Simulation summary

Ta2NbW4Re2 (I4/mmm), (110) surface plane by r²SCAN -> surface energy σ 3.37 J/m²
Ba2CuWO6 (I4/mmm) by HSE -> computed Eg (direct) 3.81 eV
BAsO3 (R3) by r²SCAN+rVV10 -> interlayer sliding barrier 6.61 meV/Å², interlayer sliding barrier (at the harder gap if there are two) 6.61 meV/Å²
NbMo2ZnN (P4/nmm), (001) surface by GGA-PBEsol -> surface energy σ 1.01 J/m²
chalcopyrite MgSiAs2 (I-42d), (102) surface by r²SCAN -> surface energy σ 0.75 J/m²
LuZr3N4 (Pm-3m) by DFT-LDA -> bulk modulus K 266 GPa
GdHg8P15 (P3m1) by r²SCAN+rVV10 (remark: the magnetic order is undecided) -> net magnetic moment μ 0.29 μ_B/atom
HfTaB4 (R3m) by r²SCAN -> modulus of rigidity (G) 240 GPa, elastic modulus 559 GPa